DFT results

fully OH- and H-capped GaAs(110), with one OH atop each uppermost Ga and one H atop each uppermost As, etch step *Ga + *OH + HF(g) + NH3(g) → *Ga-F + H2O(g) + NH3(g) (HF turning OH into H2O, with NH3 as the proton's relay), 1.35 nm² cell by r2SCAN+rVV10 (remark: the surface is metastable, as it has a lower form) -> lower bound on the imaginary frequency of the first-order saddle point 72 cm-1